PBE gives NaLiMn2S4 in Pm a net magnetic moment μ of 1.0 Bohr magnetons per atom.

PBE predicts that monoclinic Co₄NiIrCu₂ in P2/m, monoclinic has a net magnetic moment μ of 0.9 Bohr magnetons per atom.